According to r²SCAN, HfCoGa5 [P4/mmm] has a plasma frequency ωp of 5.26 eV, an rms Fermi velocity ⟨v_F²⟩^(1/2) of 7.43 ×10⁵ m/s, a ρλ of 13.7 ×10⁻¹⁶ Ω m², a lowest plasma frequency ωp of 3.28 eV, a maximum plasma frequency of 6.01 eV and a ρλ along the most favorable axis of 10.7 ×10⁻¹⁶ Ω m².
According to r²SCAN, Nb2MoB6 [P6/mmm] has a plasma frequency ωp of 5.78 eV, an rms Fermi velocity ⟨v_F²⟩^(1/2) of 5.88 ×10⁵ m/s, a ρλ of 9.30 ×10⁻¹⁶ Ω m², a lowest plasma frequency ωp of 5.69 eV, a maximum plasma frequency of 5.96 eV and a ρλ along the most favorable axis of 8.96 ×10⁻¹⁶ Ω m².
At the r²SCAN level, Ce2Co4GeP3 [P-4m2] shows a plasma frequency ωp of 3.08 eV, an rms Fermi velocity ⟨v_F²⟩^(1/2) of 3.21 ×10⁵ m/s, a ρλ of 17.9 ×10⁻¹⁶ Ω m², a lowest plasma frequency ωp of 1.34 eV, a maximum plasma frequency of 3.65 eV and a ρλ along the most favorable axis of 12.8 ×10⁻¹⁶ Ω m².
At the r²SCAN level, WB4 [P63/mmc] shows a plasma frequency ωp of 3.33 eV, an rms Fermi velocity ⟨v_F²⟩^(1/2) of 6.06 ×10⁵ m/s, a ρλ of 30.0 ×10⁻¹⁶ Ω m², a lowest plasma frequency ωp of 2.25 eV, a maximum plasma frequency of 4.81 eV and a ρλ along the most favorable axis of 14.6 ×10⁻¹⁶ Ω m².